First-principles data

Within r2SCAN+rVV10, a bilayer of SnSSe (S-Sn-Se from the bottom) with its upper layer shifted 5/12 of the cell's long diagonal from AbC CaB stacking (AbC AbC at 1/3, with sites lettered bottom first and anions capitalized) (remark: not checked against measurements) is found to have a stacking energy relative to AbC AbC of 11.04 meV per unit cell, a vdW gap d_vdW (atomic plane to atomic plane) of 3.165 Å and an electrostatic potential jump from the vacuum below to the vacuum above of 540.4 mV.
the solution equilibrium [La(HSO₄)(H₂O)₇]^2+ + H₂O <=> [La(SO₄)(H₂O)₈]^+ + H^+ (water as solvent) (ligand, in any protonation state: sulfate) was studied in PBE0-D3(BJ)/SMD//B3LYP-D4 with no outer waters and a literature proton hydration energy (remark: the same calculation in ωB97M-V/SMD missed its lab check; the method's mean absolute error on like measurements is 4.1 log units), where its ionisation constant pKa at 25 °C equals 1.2.